DFT results

[r2SCAN+U shifted to the HSE06 gap] trigonal Ac1 Ni1 O6 Pu1 [P312]: ordinary index no at 589 nm (E ⊥ c) = 2.44, nc(589 nm) = 2.32
[r2SCAN+rVV10 shifted to the HSE06 gap] hexagonal Cs6 P4 W1 [P63mc]: ordinary index no at 589 nm (E ⊥ c) = 3.06, nc(589 nm) = 2.72
[r2SCAN+rVV10 shifted to the HSE06 gap] BaTlInAs2 [C2/m]: index of refraction along b at a wavelength of 589 nm = 3.90, index of refraction at 589 nm for light polarized 11° from the c-axis = 4.21, 589 nm refractive index along an indicatrix axis inclined at 43° to a = 4.32
[r2SCAN shifted to the HSE06 gap] orthorhombic Ba1 F6 Hg1 Mg1 [Imma]: RI at 589 nm (along a) = 1.59, index of refraction along b at a wavelength of 589 nm = 1.60, nc(589 nm) = 1.58